Calculated properties

HSE06 on r2SCAN geometries gives an In atom (neighbours O at 2.09, 2.10, 2.13 and 2.18 Å; nearest metal In at 3.04 Å; 2.18 Å from the defect) at an O vacancy (charge +1; the missing O was bonded to 4 In; nearest metals In at 2.2 Å, In at 2.3 Å, In at 2.5 Å, In at 2.5 Å and Ga at 3.5 Å) in low-density a-InGaZnO4 (ρ = 5.53 g/cm³) (remark: not checked against measurements; a learned potential made the glass; this method's Ga and In couplings were 30 to 70% too small in two measured radicals; the isotropic part lacks core polarization; this form is never the stable one in HSE06) a ¹¹⁵In Fermi contact hyperfine coupling of 1895 MHz, a weakest principal hyperfine coupling to the indium-115 nucleus of 1849 MHz, a ¹¹⁵In A-tensor principal value (middle by absolute value) of 1855 MHz and a ¹¹⁵In A-tensor principal value (largest by absolute value) of 1980 MHz.

LAK on r2SCAN geometries gives an In atom (neighbours O at 2.15, 2.16, 2.19, 2.22 and 2.25 Å; nearest metal Ga at 3.20 Å; 4.97 Å from the defect) at an O vacancy (charge +1; the missing O was bonded to 2 In and 1 Ga; nearest metals In at 1.9 Å, In at 2.0 Å, Ga at 2.3 Å, Ga at 3.6 Å and Ga at 3.6 Å) in amorphous In-Ga oxide (In:Ga = 1:1) (remark: not checked against measurements; a learned potential made the glass; the isotropic part lacks core polarization; this form is never the stable one in HSE06) a ¹¹⁵In Fermi contact hyperfine coupling of 76.7 MHz, a weakest principal hyperfine coupling to the indium-115 nucleus of 75.4 MHz, a ¹¹⁵In A-tensor principal value (middle by absolute value) of 75.6 MHz and a ¹¹⁵In A-tensor principal value (largest by absolute value) of 79.2 MHz.